| formula | symmetry | theory | result |
|---|---|---|---|
| orthorhombic SnZr₂Hf₃Sb₃ | Cmcm | r2SCAN | crystallographic density Dx 10.20 g cm⁻³; crystal binding energy relative to isolated atoms 5.20 eV atom⁻¹; DOS at the Fermi level 0.61 per eV per atom |
| monoclinic Pt₂IrTbGe₄ | C2/m | r2SCAN | crystallographic density Dx 12.06 g cm⁻³; energy relative to competing phases 91 meV per atom; DOS at the Fermi level 0.40 per eV per atom |